First-principles data

the reaction CCCCC* → CCC* + C2* on Ru(10-15) was studied in optB88-vdW//rev-vdW-DF2 (remark: the same calculation in rev-vdW-DF2 missed its lab check), where its activation barrier from the adsorbed reactant equals 0.78 eV.